Simulation summary

RbCl2F (Cm), (010) surface, 9.2 Å film by DFT-PBEsol -> E_vac − E_CBM 3.6 eV
orthorhombic Mg₂CdS₂Se(100) slab (No. 36), 18.5 Å thick film by r2SCAN+D4 -> E_vac − E_CBM 3.3 eV
rhombohedral NaClF₂(101̄0) slab (No. 166), 7.5 Å thick film by DFT-HSE06 -> E_vac − E_CBM 4.1 eV
Ga4BP4Sb, (11-20) film, about 8 Å thick (on the ordered crystal's own axes) by MS-PBEl -> E_vac − E_CBM 4.2 eV